Simulation summary

Within DFT (r2SCAN), the Heusler YPd₂Sb(110) surface (outermost layer YPd₂Sb, subsurface YPd₂Sb) is found to have an outward relaxation of surface Y atoms relative to the slab center of 0.21 Å, an outward relaxation of surface Pd atoms relative to the slab center of -0.21 Å and an outward relaxation of surface Sb atoms relative to the slab center of -0.03 Å. The (010) surface of CrVO4-type TiPO4 [Cmcm] (ending in P over 2 O and 2 O) was studied in r2SCAN+U, where its outward relaxation of surface P atoms relative to the slab center equals -0.04 Å. Within DFT (r2SCAN), the (001) facet of Na₃Th(PO₄)(P₂O₇) [P-1] (outermost layer a half layer of O, subsurface Na) is found to have an outward relaxation of surface O atoms relative to the slab center of -0.13 Å. Within DFT (r2SCAN), the AgPdF₅(001) surface [Immm] (outermost layer F, subsurface AgPdF₃) is found to have an outward relaxation of surface F atoms relative to the slab center of -0.06 Å. Within DFT (r2SCAN), the (101) surface of Sr5Ag2Zn [I4/mcm] (ending in half a plane of Sr over Sr and Ag) is found to have an outward relaxation of surface Sr atoms relative to the slab center of -0.06 Å. Within DFT (r2SCAN), the (101) surface of SrCuSeF [P4/nmm] (ending in Se over CuF) is found to have an outward relaxation of surface Se atoms relative to the slab center of -0.03 Å. The (001) surface of CoSO4 [Cmcm] (ending in half a plane of Co over O) was studied in r2SCAN+U, where its outward relaxation of surface Co atoms relative to the slab center equals -0.35 Å. The (10-10) surface of La3AlTiS7 [P63] (ending in S over S and La) was studied in DFT (r2SCAN), where its outward relaxation of surface S atoms relative to the slab center equals -0.26 Å. the YCrTeO₆(10-10) surface [P-31c] (outermost layer Cr (out of CrTe), subsurface a half layer of O, a half layer of O, Te (out of CrTe) and Y₂O₄) was studied in r2SCAN+U, where its outward relaxation of surface Cr atoms relative to the slab center equals -0.25 Å. Within DFT (r2SCAN), the 3R-LaCuO₂(01-12) surface (outermost layer O, subsurface LaCu) is found to have an outward relaxation of surface O atoms relative to the slab center of -0.21 Å. Within DFT (r2SCAN), the Sr₂GeN₂(100) surface [Cmce] (outermost layer Sr₂GeN₂, subsurface Sr₂GeN₂) is found to have an outward relaxation of surface Sr atoms relative to the slab center of -0.03 Å, an outward relaxation of surface N atoms relative to the slab center of -0.10 Å and an outward relaxation of surface Ge atoms relative to the slab center of 0.13 Å. the AgCd₂AlSe₄(101) surface [I-42m] (outermost layer a half layer of Ag, subsurface Se) was studied in r2SCAN+rVV10, where its outward relaxation of surface Ag atoms relative to the slab center equals -1.14 Å.